Calculated properties

We ran r2SCAN meta-GGA on Ba5Ca4 (I4/mmm) and found that its number of 5p electrons per barium atom in filled states is 6.0 and its barycentre of the filled part of the Ba 5p band referenced to the Fermi energy is -14.64 eV.

When BiGaO3 (R-3) is calculated with r2SCAN+rVV10, the number of 4p electrons per gallium atom in filled states is 0.7, the centre of gravity of the occupied Ga 4p states with respect to the top of the valence band is -3.47 eV, the number of 2p electrons per oxygen atom in filled states is 4.9 and the centre of gravity of the occupied O 2p states with respect to the top of the valence band is -2.24 eV.

When La6GeAs3S2 (C2/m) is calculated with r2SCAN+rVV10, the number of 5d electrons per lanthanum atom in filled states is 1.9, the number of 4f electrons per lanthanum atom in filled states is 0.2, the barycentre of the filled part of the La 4f band referenced to the Fermi energy is -2.00 eV, the number of 4s electrons per germanium atom in filled states is 1.4, the barycentre of the filled part of the Ge 4s band referenced to the Fermi energy is -7.40 eV and the number of 4p electrons per germanium atom in filled states is 3.0.

When C18H12Dy2O14 (P-1) is calculated with r2SCAN+rVV10, the number of 5d electrons per dysprosium atom in filled states is 1.2, the centre of gravity of the occupied Dy 5d states with respect to the top of the valence band is -4.14 eV, the number of 1s electrons per hydrogen atom in filled states is 0.6, the centre of gravity of the occupied H 1s states with respect to the top of the valence band is -5.66 eV, the number of 2p electrons per carbon atom in filled states is 2.5 and the centre of gravity of the occupied C 2p states with respect to the top of the valence band is -4.65 eV.

We ran r2SCAN meta-GGA on MgPt3O6 (Cmmm) and found that its number of 5d electrons per platinum atom in filled states is 7.9, its centre of gravity of the occupied Pt 5d states with respect to the top of the valence band is -4.18 eV, its number of 2p electrons per oxygen atom in filled states is 4.9 and its centre of gravity of the occupied O 2p states with respect to the top of the valence band is -5.42 eV.

When Ba2FeUO6 (Fm-3m) is calculated with r2SCAN+U, the number of 5p electrons per barium atom in filled states is 5.9, the centre of gravity of the occupied Ba 5p states with respect to the top of the valence band is -11.82 eV, the number of 3d electrons per iron atom in filled states is 5.6, the centre of gravity of the occupied Fe 3d states with respect to the top of the valence band is -6.37 eV, the number of 6d electrons per uranium atom in filled states is 1.7 and the centre of gravity of the occupied U 6d states with respect to the top of the valence band is -3.79 eV.

We ran r2SCAN+rVV10 on Ag2TeSe2 (C2/m) and found that its number of 4p electrons per selenium atom in filled states is 4.6 and its barycentre of the filled part of the Se 4p band referenced to the Fermi energy is -3.60 eV.

When Ba4SnP (P4/mmm) is calculated with r2SCAN meta-GGA, the number of 5p electrons per barium atom in filled states is 6.0, the barycentre of the filled part of the Ba 5p band referenced to the Fermi energy is -14.61 eV, the number of 5s electrons per tin atom in filled states is 1.7, the barycentre of the filled part of the Sn 5s band referenced to the Fermi energy is -6.61 eV, the number of 5p electrons per tin atom in filled states is 4.4 and the barycentre of the filled part of the Sn 5p band referenced to the Fermi energy is -1.19 eV.

When LaPt2Al4 (Pnma) is calculated with r2SCAN meta-GGA, the number of 3p electrons per aluminum atom in filled states is 2.1 and the barycentre of the filled part of the Al 3p band referenced to the Fermi energy is -3.63 eV.

When Sc2ZrAg6 (C2/m) is calculated with r2SCAN meta-GGA, the number of 3d electrons per scandium atom in filled states is 1.9, the barycentre of the filled part of the Sc 3d band referenced to the Fermi energy is -2.00 eV, the number of 4d electrons per zirconium atom in filled states is 3.2, the barycentre of the filled part of the Zr 4d band referenced to the Fermi energy is -2.34 eV, the number of 4d electrons per silver atom in filled states is 9.7 and the barycentre of the filled part of the Ag 4d band referenced to the Fermi energy is -5.47 eV.

We ran r2SCAN meta-GGA on Zr2Ni3In5 (Cmc21) and found that its number of 5p electrons per indium atom in filled states is 2.3 and its barycentre of the filled part of the In 5p band referenced to the Fermi energy is -3.27 eV.

When RhPd2Sn4 (R-3m) is calculated with r2SCAN meta-GGA, the number of 5p electrons per tin atom in filled states is 2.4 and the barycentre of the filled part of the Sn 5p band referenced to the Fermi energy is -3.37 eV.

When Sc5Ga2Sb2 (Cmce) is calculated with r2SCAN meta-GGA, the number of 5s electrons per antimony atom in filled states is 1.6, the barycentre of the filled part of the Sb 5s band referenced to the Fermi energy is -9.84 eV, the number of 5p electrons per antimony atom in filled states is 4.0 and the barycentre of the filled part of the Sb 5p band referenced to the Fermi energy is -2.99 eV.

When FeCo3Ge (Cmcm) is calculated with r2SCAN meta-GGA, the number of 3d electrons per iron atom in filled states is 6.6, the barycentre of the filled part of the Fe 3d band referenced to the Fermi energy is -3.50 eV, the number of 3d electrons per cobalt atom in filled states is 7.9, the barycentre of the filled part of the Co 3d band referenced to the Fermi energy is -2.69 eV, the number of 4s electrons per germanium atom in filled states is 1.4 and the barycentre of the filled part of the Ge 4s band referenced to the Fermi energy is -10.32 eV.

We ran r2SCAN meta-GGA on Ba3Pd2Ag7 (R-3m) and found that its number of 5p electrons per barium atom in filled states is 6.0, its barycentre of the filled part of the Ba 5p band referenced to the Fermi energy is -14.13 eV, its number of 4d electrons per palladium atom in filled states is 9.6, its barycentre of the filled part of the Pd 4d band referenced to the Fermi energy is -2.18 eV, its number of 4d electrons per silver atom in filled states is 9.9 and its barycentre of the filled part of the Ag 4d band referenced to the Fermi energy is -4.91 eV.

We ran r2SCAN meta-GGA on ScCoRhSn (F-43m) and found that its number of 5s electrons per tin atom in filled states is 1.3, its barycentre of the filled part of the Sn 5s band referenced to the Fermi energy is -8.57 eV, its number of 5p electrons per tin atom in filled states is 3.1 and its barycentre of the filled part of the Sn 5p band referenced to the Fermi energy is -3.70 eV.

When Sr2Pt3O9 (I23) is calculated with r2SCAN meta-GGA, the number of 5d electrons per platinum atom in filled states is 7.4, the barycentre of the filled part of the Pt 5d band referenced to the Fermi energy is -4.29 eV, the number of 2p electrons per oxygen atom in filled states is 4.9 and the barycentre of the filled part of the O 2p band referenced to the Fermi energy is -3.36 eV.

We ran r2SCAN meta-GGA on La8RhGe5 (I-4) and found that its number of 4s electrons per germanium atom in filled states is 1.4, its barycentre of the filled part of the Ge 4s band referenced to the Fermi energy is -7.54 eV, its number of 4p electrons per germanium atom in filled states is 3.0 and its barycentre of the filled part of the Ge 4p band referenced to the Fermi energy is -1.34 eV.

When YSc3Ni4 (R-3m) is calculated with r2SCAN meta-GGA, the number of 4d electrons per yttrium atom in filled states is 2.4, the barycentre of the filled part of the Y 4d band referenced to the Fermi energy is -2.21 eV, the number of 3d electrons per scandium atom in filled states is 1.9, the barycentre of the filled part of the Sc 3d band referenced to the Fermi energy is -2.12 eV, the number of 3d electrons per nickel atom in filled states is 8.9 and the barycentre of the filled part of the Ni 3d band referenced to the Fermi energy is -1.99 eV.

We ran r2SCAN meta-GGA on Pd6CuIn (P4/mmm) and found that its number of 5p electrons per indium atom in filled states is 1.9 and its barycentre of the filled part of the In 5p band referenced to the Fermi energy is -3.72 eV.

We ran r2SCAN meta-GGA on C14 Laves phase CaCd2 and found that its number of 4d electrons per cadmium atom in filled states is 10 and its barycentre of the filled part of the Cd 4d band referenced to the Fermi energy is -9.09 eV.

When Mo2CoIr (Pmm2) is calculated with r2SCAN meta-GGA, the number of 4d electrons per molybdenum atom in filled states is 5.3, the barycentre of the filled part of the Mo 4d band referenced to the Fermi energy is -2.70 eV, the number of 3d electrons per cobalt atom in filled states is 7.7, the barycentre of the filled part of the Co 3d band referenced to the Fermi energy is -2.28 eV, the number of 5d electrons per iridium atom in filled states is 7.8 and the barycentre of the filled part of the Ir 5d band referenced to the Fermi energy is -3.63 eV.

We ran r2SCAN+U on Ba2CuZnCr2F14 (C2/c) and found that its number of 5p electrons per barium atom in filled states is 6.0, its centre of gravity of the occupied Ba 5p states with respect to the top of the valence band is -10.28 eV, its number of 3d electrons per copper atom in filled states is 9.1, its centre of gravity of the occupied Cu 3d states with respect to the top of the valence band is -3.40 eV, its number of 3d electrons per zinc atom in filled states is 10 and its centre of gravity of the occupied Zn 3d states with respect to the top of the valence band is -4.49 eV.

We ran r2SCAN+U on SrCa7Mn6Al2O20 (P1) and found that its number of 3d electrons per manganese atom in filled states is 4.9, its centre of gravity of the occupied Mn 3d states with respect to the top of the valence band is -3.68 eV, its number of 3p electrons per aluminum atom in filled states is 0.8, its centre of gravity of the occupied Al 3p states with respect to the top of the valence band is -3.61 eV, its number of 2p electrons per oxygen atom in filled states is 5.2 and its centre of gravity of the occupied O 2p states with respect to the top of the valence band is -2.86 eV.

When SrMg14MnO16 (Pmmm) is calculated with r2SCAN+U, the number of 3d electrons per manganese atom in filled states is 5.2, the centre of gravity of the occupied Mn 3d states with respect to the top of the valence band is -3.00 eV, the number of 2p electrons per oxygen atom in filled states is 5.5 and the centre of gravity of the occupied O 2p states with respect to the top of the valence band is -4.49 eV.

We ran r2SCAN meta-GGA on Mg2TaPd3Sb3 (Cc) and found that its number of 5p electrons per antimony atom in filled states is 4.0 and its centre of gravity of the occupied Sb 5p states with respect to the top of the valence band is -3.65 eV.

We ran r2SCAN+rVV10 on C13H13N3O5 (P-1) and found that its number of 2p electrons per nitrogen atom in filled states is 2.8 and its centre of gravity of the occupied N 2p states with respect to the top of the valence band is -5.45 eV.

When PdIrTe6 (R-3) is calculated with r2SCAN+rVV10, the number of 5p electrons per tellurium atom in filled states is 4.0 and the barycentre of the filled part of the Te 5p band referenced to the Fermi energy is -3.52 eV.

When Rb2HfSb2O6 (C2/m) is calculated with r2SCAN+rVV10, the number of 5p electrons per antimony atom in filled states is 1.7, the centre of gravity of the occupied Sb 5p states with respect to the top of the valence band is -3.23 eV, the number of 2p electrons per oxygen atom in filled states is 5.1 and the centre of gravity of the occupied O 2p states with respect to the top of the valence band is -2.29 eV.

We ran r2SCAN meta-GGA on Ti4Ta2WMo2 (P-1) and found that its number of 3d electrons per titanium atom in filled states is 2.8, its barycentre of the filled part of the Ti 3d band referenced to the Fermi energy is -1.42 eV, its number of 5d electrons per tantalum atom in filled states is 4.0, its barycentre of the filled part of the Ta 5d band referenced to the Fermi energy is -1.99 eV, its number of 5d electrons per tungsten atom in filled states is 5.1 and its barycentre of the filled part of the W 5d band referenced to the Fermi energy is -1.89 eV.

We ran r2SCAN+rVV10 on C13H7F6N5 (C2/c) and found that its number of 2p electrons per carbon atom in filled states is 2.5, its centre of gravity of the occupied C 2p states with respect to the top of the valence band is -5.18 eV, its number of 1s electrons per hydrogen atom in filled states is 0.7, its centre of gravity of the occupied H 1s states with respect to the top of the valence band is -6.19 eV, its number of 2p electrons per nitrogen atom in filled states is 3.2 and its centre of gravity of the occupied N 2p states with respect to the top of the valence band is -4.43 eV.

When C2H2CuN3 (P-1) is calculated with r2SCAN+rVV10, the number of 1s electrons per hydrogen atom in filled states is 0.6 and the centre of gravity of the occupied H 1s states with respect to the top of the valence band is -7.96 eV.